First-principles data

gaseous AsH, name: arsenic monohydride; ωB97M-V//ωB97X-D3(BJ); adiabatic ionization energy: 9.43 eV
gaseous Se(NEtMe)(OH), name: (ethylmethylamido)(hydroxo)selenium; ωB97M-V//ωB97X-D3(BJ) (remark: not checked against measurements; the ion is at best metastable); adiabatic ionization energy: 7.68 eV
gaseous MnCl(CO)3, name: tricarbonylchloromanganese; PBE0-D3(BJ)//ωB97X-D3(BJ) (remark: not checked against measurements); adiabatic ionization energy: 7.18 eV; vertical electron affinity: 1.85 eV; adiabatic electron affinity: 2.16 eV
gaseous Mo(C4H6)(CO), name: (butadiene)(carbonyl)molybdenum; B2GP-PLYP-D3(BJ)//ωB97X-D3(BJ) (remark: not checked against measurements; a ground state's spin is unsure); adiabatic ionization energy: 6.75 eV; adiabatic electron affinity: 0.88 eV; anion vertical detachment energy: 0.85 eV